First-principles data

r²SCAN gives Mg2Hg (No. 189) a density ρ of 6.55 g/cm³, a decomposition energy (negative if stable) of -12 meV atom⁻¹, a cohesive energy per atom of 1.52 eV/atom and a Fermi-level density of states of 0.27 per eV per atom.

r²SCAN gives Rh2FeIn (No. 123) a density ρ of 10.46 g/cm³, a decomposition energy (negative if stable) of 8 meV atom⁻¹, a cohesive energy per atom of 4.85 eV/atom and a Fermi-level density of states of 0.28 per eV per atom.